Calculated properties

compound; case; method; remark; result
low-cristobalite SiO2 (101) facet terminated by single silanols at 4.9/nm²; "C atom (in C7H9Ru; bonded to 3 C and Ru) of the adsorbed product of the step O-H* + Ru(EtCp)(dmpd) → O-Ru(EtCp)* + Hdmpd (dmpd = 2,4-dimethylpentadienyl), θ = 0.61 nm⁻²"; PBEsol ΔSCF on r2SCAN+rVV10 geometries; "its lab check passed, but had no case like this; the product may have lower forms"; C 1s core ionization energy (relative to the vacuum level of the surface with no adsorbate, calibrated using one experimental peak) 290.73 eV
clean (110) surface of molybdenum; "band of the up-and-down vibration of H bonded to three Mo (mixed with the in-plane vibration of H bonded to three Mo; one mode per cell) at the reacting site before the step F* + H* → HF (earlier: HF dissociates at a bond to H), cell area 1.1 nm²"; PBEsol; not checked against measurements; per-cell infrared absorption intensity for light polarized normal to the surface 0.4 km/mol
Al(CH3)2Cp adsorbed on Al/Ir-terminated IrAl(110); -; rev-vdW-DF2; -; "d(Al_ads–Ir_surf), shortest 2.48 Å; shortest bond between an Al atom of the adsorbate and an Al atom of the surface 2.60 Å; d(C_ads–Ir_surf), shortest 2.21 Å; d(C_ads–Al_surf), shortest 2.35 Å; max. Al-C bond length (adsorbate) 2.39 Å; length of the longest C-C bond within the adsorbed species 1.52 Å"
isolated neutral Se–Re diatomic system; lowest-energy state found, separate α and β spatial orbitals; scalar-relativistic Hartree-Fock; unlike r2SCAN's; number of unpaired electrons (n_α − n_β) at r = 1.8 Å 5